formula	case	method	remark	stable charge with the Fermi level at the VBM of 4H-SiC [e]	stable charge with the Fermi level at the CBM of 4H-SiC [e]
C in place of Si close to the boundary between the SiO2 film and the 4H-SiC(11-20) substrate	0.6 Å into the amorphous SiO2 from interface 2, at a site bonded to 1 C + 3 O	r²SCAN	one site in one model; shallow levels aren't counted; involves a charge that breaks a bond of the interface's own; its depth differs with its charge	2	-2
V_Si near the Al2O3/4H-SiC(0001) interface	1.4 Å into the 4H-SiC from interface 2, the C face, (000-1), of 4H-SiC against Al2O3, at a site bonded to 4 C	r²SCAN	one site in one model; shallow levels aren't counted; the defect moves or rebonds away from this site; includes a wider rearrangement of the stack	2	0.00